Simulation summary

CoSi₂ (Fm3̄m), Ga_Co defect by r2SCAN meta-GGA (remark: not checked against measurements) -> defect formation energy of dissolved Ga, chemical potentials fixed by bulk Ga and bulk Co 2.09 eV
amorphous In-Zn mixed oxide with a molar In-to-Zn ratio of 5:1, In atom (neighbours O at 2.15, 2.17, 2.19, 2.26 and 2.42 Å; H at 1.86 Å; nearest metal In at 3.28 Å; 1.86 Å from the defect) at interstitial H (charge -1; as H on metal; nearest metals In at 1.9 Å, In at 2.0 Å, Zn at 2.7 Å, In at 2.9 Å and In at 3.5 Å) by r2SCAN meta-GGA (remark: such values missed their lab check, which had only other elements; a learned potential made the glass; usually not the lowest form at this charge; includes a lasting rearrangement of the glass) -> ¹¹⁵In quadrupolar coupling constant C_Q 234 MHz, asymmetry parameter of the nuclear quadrupole interaction 0.53
single V atom on free-standing monolayer 1H-WSe₂ with one Se of the top layer substituted by O by r2SCAN+rVV10 (remark: this method missed its lab check; a lower state that displaces an atom of the sheet isn't counted) -> −ΔE_ads at the most stable site, relative to the free atom 2.11 eV, formation energy at the most stable site, referenced to bulk V 2.80 eV, energy at the most stable site relative to an adatom on the pristine sheet -0.56 eV
otherwise H-covered 3C-SiC(001)-2×1, reaction GeH4(g) → GeH3* + H* (dissociative adsorption) at the two atoms of one dimer (bare Si and bare Si), surface supercell of 1.52 nm² by RPBE//r2SCAN+rVV10 (remark: r2SCAN+rVV10 missed its lab check on barriers) -> forward reaction barrier from the adsorbed state 0.27 eV, TS energy vs. separated reactants 0.31 eV, backward reaction barrier 2.68 eV, overall kinetic barrier (largest cumulative energy climb between any state and a later one) 0.31 eV